DFT results

The (110) surface of Nb2Mo3 [C2/m] (12.7 Å film) was studied in DFT-LDA, where its E_vac − E_F equals 4.3 eV.

A (110)-cut slab of LaCd (about 11 Å thick, with Zn for the outermost Cd) was studied in DFT (PBEsol), where its E_vac − E_F equals 3.1 eV.

CV2(11-20) [P-3m1] (7.2 Å film) was studied in DFT (PBEsol), where its nearest-neighbor distance averaged over all atoms equals 1.976 Å, its slab thickness between the outermost nuclei equals 5.797 Å and its shortest interatomic distance equals 1.948 Å.

orthorhombic distrontium silicide(010) [Pnma] (7.7 Å film) was studied in HSEsol, where its EA equals 2.6 eV.

CoNi3Si8 [Pm-3m] was studied in DFT (PBE) (remark: doubtful), where its near-Fermi-level density of states (DOS, window half-width ≈ 0.4 eV) equals 0.166 states/eV per atom.

hexagonal GST124 was studied in PET-MAD-S 1.6 (machine-learned potential), where its V/N equals 30 A^3/atom.

Within HSE06@PBE, the neutral chlorine vacancy (V_Cl) in potassium chloride [Immm] (under -1% of biaxial strain in the (110) plane, 32-atom cell) is found to have a calculated largest gap near E_F of 4.970 eV, a calculated E_LUMO − E_HOMO of 0.666 eV, a total spin magnetic moment of the cell of 1 Bohr magnetons and a maximum local spin moment of 0.007 Bohr magnetons. As measured, undoped KCl (NaCl structure, Fm-3m) has a band gap of 8.5 eV (approximate value).

Within DFT (PBEsol), ordered ZnSe0.5Te0.5(11-20) [P3m1] (8.3 Å film) is found to have a nearest-neighbor distance averaged over all atoms of 2.445 Å, a slab thickness between the outermost nuclei of 6.957 Å and a shortest interatomic distance of 2.369 Å.